First-principles data

Within PET-OMAD-S+D3(BJ) (machine-learned potential), SnSi4C5 (R3m) (+3% biaxial strain in the (0001) plane) is found to have an E_strained − E_unstrained of 29.41 meV/atom and a mean in-plane stress σ_∥ (positive = tensile) of 13.24 GPa.
Within PET-MAD-S 1.6 (machine-learned potential), Ti5HfCN5 (Cm) (-1% uniaxial strain along [100]) is found to have an E_strained − E_unstrained of 1.426 meV/atom and a uniaxial stress (+ tensile, − compressive) of -4.613 GPa.
Within MACE-MPA-0 (machine-learned potential), Mn4AgO8 (R-3m, No. 166) (+0.8% uniaxial strain along [11-20]) is found to have an E_strained − E_unstrained of -4.028 meV/atom and a uniaxial stress (+ tensile, − compressive) of -0.251 GPa.
Within PBE, ZrSi2N4 (Pm) (-1.2% uniaxial strain along [010]) is found to have an E_strained − E_unstrained of 1.768 meV/atom and a uniaxial stress (+ tensile, − compressive) of -3.850 GPa.
Within PBEsol, stishovite (silicon(IV) oxide) (+3% uniaxial strain along [110]) is found to have an E_strained − E_unstrained of 10.90 meV/atom and a uniaxial stress (+ tensile, − compressive) of 14.72 GPa.
Within PBEsol, kesterite CZGeSe (-1.5% biaxial strain in the (001) plane) is found to have an E_strained − E_unstrained of 2.578 meV/atom and a mean in-plane stress σ_∥ (positive = tensile) of -1.254 GPa.
NbTi2Zr4N7 (R-3m, No. 166) (-0.5% biaxial strain in the (0001) plane) was studied in MACE-MPA-0 (machine-learned potential), where its E_strained − E_unstrained equals 0.675 meV/atom and its mean in-plane stress σ_∥ (positive = tensile) equals -1.928 GPa.
HfBaN2 (R3m, No. 160) (-1.2% biaxial strain in the (0001) plane) was studied in LDA, where its E_strained − E_unstrained equals 3.575 meV/atom and its mean in-plane stress σ_∥ (positive = tensile) equals -2.627 GPa.
Within PBEsol, GeSc2Se2Te2 (I-4m2, No. 119) (-2% biaxial strain in the (001) plane) is found to have an E_strained − E_unstrained of 11.29 meV/atom and a mean in-plane stress σ_∥ (positive = tensile) of -3.586 GPa.
ScVZn2 (P4/mmm) (+3.6% shear strain between [100] and [001]) was studied in MACE-MPA-0 (machine-learned potential), where its E_strained − E_unstrained equals 4.577 meV/atom and its tangential stress equals 2.498 GPa.
Within PET-OMat-S (machine-learned potential), AlLuLa2O6 (C2/m, No. 12) (-1.2% uniaxial strain along [010]) is found to have an E_strained − E_unstrained of 1.225 meV/atom and a uniaxial stress (+ tensile, − compressive) of -2.534 GPa.
chalcopyrite copper indium selenide (I-42d, No. 122) (-3% uniaxial strain along [001], other dimensions held) was studied in r²SCAN, where its E_strained − E_unstrained equals 5.677 meV/atom and its uniaxial stress (+ tensile, − compressive) equals -2.514 GPa.
wurtzite ZnO (P63mc) (+2% uniaxial strain along [0001]) was studied in revPBE+D3(BJ), where its E_strained − E_unstrained equals 2.180 meV/atom and its uniaxial stress (+ tensile, − compressive) equals 2.997 GPa.
Within PBE, indium gallium zinc oxide (InGaZnO4) (R3m, No. 160) (-0.75% biaxial strain in the (0001) plane) is found to have an E_strained − E_unstrained of 1.100 meV/atom and a mean in-plane stress σ_∥ (positive = tensile) of -1.957 GPa.
Within r2SCAN+D4, cubic indium monoarsenide (F-43m, No. 216) (+1% biaxial strain in the (001) plane) is found to have an E_strained − E_unstrained of 1.288 meV/atom and a mean in-plane stress σ_∥ (positive = tensile) of 0.748 GPa.
AlMn3C (Pm-3m, No. 221) (-2.4% uniaxial strain along [110], other dimensions held) was studied in MACE-MPA-0 (machine-learned potential), where its E_strained − E_unstrained equals 6.005 meV/atom and its uniaxial stress (+ tensile, − compressive) equals -7.166 GPa.
Ta5N6 (P63/mcm, No. 193) (+2% biaxial strain in the (0001) plane) was studied in PBEsol, where its E_strained − E_unstrained equals 16.20 meV/atom and its mean in-plane stress σ_∥ (positive = tensile) equals 11.62 GPa.
GaInZnTe4 (C2, No. 5) (-3% biaxial strain in the (001) plane) was studied in PET-OMat-S (machine-learned potential), where its E_strained − E_unstrained equals 12.64 meV/atom and its mean in-plane stress σ_∥ (positive = tensile) equals -2.093 GPa.
Within PBEsol, InVC2 (R3m) (+3% biaxial strain in the (11-20) plane) is found to have an E_strained − E_unstrained of 16.99 meV/atom and a mean in-plane stress σ_∥ (positive = tensile) of 6.849 GPa.
Within PBE+D3(BJ), antimony selenide iodide (SbSeI) (Pnma, No. 62) (+1% uniaxial strain along [100], other dimensions held) is found to have an E_strained − E_unstrained of 0.273 meV/atom and a uniaxial stress (+ tensile, − compressive) of 0.328 GPa.
Within PET-OMat-S (machine-learned potential), Co3Rh3MoTi (P4mm, No. 99) (+1.6% biaxial strain in the (001) plane, other dimensions held) is found to have an E_strained − E_unstrained of 9.554 meV/atom and a mean in-plane stress σ_∥ (positive = tensile) of 7.147 GPa.
GaInSc2Se6 (R3, No. 146) (+3% biaxial strain in the (0001) plane, other dimensions held) was studied in r²SCAN, where its E_strained − E_unstrained equals 20.48 meV/atom and its mean in-plane stress σ_∥ (positive = tensile) equals 4.336 GPa.
Within PBE+D4, AlGa2As3 (P3m1, No. 156) (-0.8% biaxial strain in the (10-10) plane) is found to have an E_strained − E_unstrained of 1.360 meV/atom and a mean in-plane stress σ_∥ (positive = tensile) of -1.200 GPa.
Within SevenNet-l3i5 (machine-learned potential), Ni3W2Si Laves phase (-1% uniaxial strain along [0001]) is found to have an E_strained − E_unstrained of 1.124 meV/atom and a uniaxial stress (+ tensile, − compressive) of -2.954 GPa.
Within MACE-MPA-0+D3(BJ) (machine-learned potential), YInScN3 (P-3m1, No. 164) (+1.5% biaxial strain in the (0001) plane) is found to have an E_strained − E_unstrained of 7.017 meV/atom and a mean in-plane stress σ_∥ (positive = tensile) of 5.699 GPa.
hcp elemental ruthenium (P63/mmc, No. 194) (+2.25% biaxial strain in the (0001) plane, other dimensions held) was studied in GFN1-xTB (tight binding), where its E_strained − E_unstrained equals 22.00 meV/atom and its mean in-plane stress σ_∥ (positive = tensile) equals 9.756 GPa.
Within MEAM (force field), rock-salt TiC (Fm-3m) (-1% uniaxial strain along [001]) is found to have an E_strained − E_unstrained of 1.695 meV/atom and a uniaxial stress (+ tensile, − compressive) of -5.088 GPa.
Mo3W2Al (Pm, No. 6) (+2% biaxial strain in the (100) plane, other dimensions held) was studied in EAM (force field), where its E_strained − E_unstrained equals 20.63 meV/atom and its mean in-plane stress σ_∥ (positive = tensile) equals 9.864 GPa.
Within BLYP+D3(BJ), CuAg7O4 (R-3m) (-2% biaxial strain in the (10-10) plane) is found to have an E_strained − E_unstrained of 0.045 meV/atom and a mean in-plane stress σ_∥ (positive = tensile) of -0.065 GPa.
Bi3Ba4 (I-43d, No. 220) (-0.75% biaxial strain in the (111) plane) was studied in PBEsol, where its E_strained − E_unstrained equals 0.733 meV/atom and its mean in-plane stress σ_∥ (positive = tensile) equals -0.326 GPa.
Within PBEsol, In6PNAs4 (Pmm2) (+1.2% biaxial strain in the (001) plane) is found to have an E_strained − E_unstrained of 1.673 meV/atom and a mean in-plane stress σ_∥ (positive = tensile) of 0.919 GPa.
WMoS2Te2 (P-6m2) (+0.75% shear strain between [11-20] and [0001]) was studied in r2SCAN+rVV10, where its E_strained − E_unstrained equals 0.063 meV/atom and its tangential stress equals 0.129 GPa.